Q: What does HSE06 ΔSCF on r²SCAN geometries give for a Zn atom (neighbours O at 1.86, 1.92 and 1.93 Å; nearest metal Zn at 3.06 Å) in low-density amorphous InGaZnO$_4$ (5.24 g/cm³) (defect-free, melt-quenched sample 1) (remark: not checked against measurements; a learned potential made the glass)?
A: The E$_B$(Zn 2p) − ⟨E$_B$(Zn 2p, defect-free film)⟩ is 0.64 eV.